{"compound": "a-InGaZnO4 model prepared by cooling at 3 K/ps", "system": "Ga atom (bonded to 4 O; to 5 O without the defect; 3.74 Å from the defect) at an O vacancy holding one H (charge +1; as H on metal; the missing O was bonded to 2 Ga and 2 Zn; nearest metals Zn at 1.6 Å, Zn at 2.2 Å, Ga at 2.3 Å, Ga at 2.6 Å and Ga at 3.5 Å)", "method": "DFT (r2SCAN)", "remark": "not checked against measurements; a learned potential made the glass; without the cell's charged background, about 0.2 eV higher per unit of positive charge; with the core hole its sign may differ", "initial-state Ga 1s binding-energy shift (relative to its element's mean in the defect-free film) [eV]": -0.10, "initial-state Ga 1s binding-energy shift (relative to the same atom without the defect) [eV]": -0.14}